compound & space group & theory & hyperbolic bandwidth [eV] & chroma C* & lightness L* & a* (CIE 1976 L*a*b*) & b* & minimum plasma energy over polarizations [eV] \\
\hline
V5SiB2 & I4/mcm & r2SCAN meta-GGA & 0.00 & 3 & 77 & 3 & 1 & 2.93 \\